First-principles data

DFT-r2SCAN run on Ti4NiC2 in I4/mmm, no. 139 finished: maximum local magnetic moment = 0.79 Bohr magnetons, magnetization = 0.00 T, Fermi-level spin polarization magnitude = 0.00 %, E(lowest non-FM order) − E(FM) = -15 meV per magnetic atom
DFT-r2SCAN run on Ni2MnGe in I4/mmm, no. 139 finished: maximum local magnetic moment = 3.66 Bohr magnetons, magnetization = 1.17 T, Fermi-level spin polarization magnitude = 6 %, E(lowest non-FM order) − E(FM) = 54 meV per magnetic atom
DFT-r2SCAN run on FeRhSb4 in P-1, no. 2 finished: maximum local magnetic moment = 1.90 Bohr magnetons, magnetization = 0.00 T, Fermi-level spin polarization magnitude = 0.00 %, E(lowest non-FM order) − E(FM) = -9 meV per magnetic atom
DFT-r2SCAN run on LuTiGe in P4/nmm, no. 129 finished: maximum local magnetic moment = 0.70 Bohr magnetons, magnetization = 0.10 T, Fermi-level spin polarization magnitude = 34 %, E(lowest non-FM order) − E(FM) = 13 meV per magnetic atom
DFT-r2SCAN run on Mn8Co in I4/mmm, no. 139 finished: maximum local magnetic moment = 3.77 Bohr magnetons, magnetization = 0.00 T, Fermi-level spin polarization magnitude = 0.00 %
OFR2 run on L12 MnNi3 finished: maximum local magnetic moment = 3.24 Bohr magnetons, magnetization = 1.35 T, Fermi-level spin polarization magnitude = 10 %, E(lowest non-FM order) − E(FM) = 67 meV per magnetic atom; vs experimental value: ordered moment = 3.2 μB (for Mn, ordered alloy), saturation magnetisation = 1 T (L1_2)
DFT-r2SCAN run on La2Y2O in P4/mmm, no. 123 finished: maximum local magnetic moment = 0.17 Bohr magnetons, magnetization = 0.08 T, Fermi-level spin polarization magnitude = 3 %
DFT-r2SCAN run on Fe4Ni5 in I4/mmm, no. 139 finished: maximum local magnetic moment = 3.04 Bohr magnetons, magnetization = 1.80 T, Fermi-level spin polarization magnitude = 69 %, E(lowest non-FM order) − E(FM) = 73 meV per magnetic atom